{"formula": "a-SiO2 (4.1 OH/nm²)", "case": "MoO2Cl2 adsorbed on a full inhibitor layer of 2,2,6,6-tetramethyl-3,5-heptanedione (enol) (bound by Hthd + OH* → C11H19O2* + H2O; 1.4 per nm²), less one molecule per cell,, surface cell area 1.45 nm², p = 10 Pa", "xc": "transition-state theory on ωB97M-V//r2SCAN+rVV10", "remark": "not checked against measurements; one patch of a glass that a learned potential made; the slab has a lower form; with estimated vibrations", "log10 of the equilibrium fractional coverage of the molecular (non-dissociated) precursor state at 400 °C, ignoring its reactions": -6.4}